DFT results

TiAlV2C4 in P-1, neutral C vacancy (next to 2 Al, 1 Ti and 3 V), 32-atom cell; r²SCAN; density of states within about 0.4 eV of the Fermi level: 0.335 states/eV per atom
YBiO2I2, Se substituting for I (next to 1 Bi, 4 I, 4 O and 4 Y) in a sheet, 1 in 8; r2SCAN+D3(BJ); net spin moment of the cell: 1 μB; largest spin moment on one atom: 0.704 μB
Au8 Ca1 Ni4 in #12; r²SCAN; lattice constant a: 10.39 Å; lattice constant b: 8.975 Å; lattice constant c: 5.245 Å
Bi1 K4 Rb2 Sb1 in #187; BEEF-vdW; formation energy: -0.37 eV per atom
Au1 In3 Ti4(110) slab in #123, thickness t = 8.3 Å; r²SCAN; work function: 4.17 eV
Fe1 Pt3 in #123, Ni_Fe, 1 out of 8; MACE-MPA-0 (machine-learned potential); substitution energy: 0.52 eV
CdSn3Se4 in R-3m, (10-10) surface, 6.0 Å film; HSE06; ionization potential: 4.93 eV
Al1 Co1 Mn2 in #216, W_Mn (next to 4 Co and 4 Mn), 1 out of 16; HSE06 (remark: doubtful); calculated gap between filled and empty levels: 0.000 eV; net spin moment of the cell: 63 μB; largest spin moment on one atom: 3.847 μB
Se4 Ti5 in #87, Li_Ti (12-fold site), 1 out of 15; PBEsol; substitution energy: 0.76 eV
Ta2Ir2AlSb in I-42d, (110) surface, 8.6 Å film; LDA (remark: doubtful: it includes the strain energy of another functional's geometry); surface energy: 2.43 J/m²
Ca4IrO6 in R-3c, Sn substituting for Ir, 1 in 4; HSE06 (remark: doubtful: it includes the strain energy of another functional's geometry); substitution energy: -2.29 eV
La4In3 in R-3, (10-10) surface, 8.4 Å film; HSE06 (remark: doubtful: it includes the strain energy of another functional's geometry); surface energy: 0.79 J/m²